Simulation summary

crystal & space group & system & method & remark & conduction-band effective mass [m0] \\
\hline
monoclinic KCsI2O6 & Pm & - & vdW-DF-cx & - & 0.61 \\
tetragonal ZrGeO4 & P4/nbm & (001)-plane biaxial strain: +1% & r2SCAN & doubtful & 1.78 \\
monoclinic GaSc3In2N6 & Pm & - & HSE06 & - & 0.26 \\
trigonal Ag2BaC2O6 & P-3 & - & r2SCAN+rVV10 & - & 0.65 \\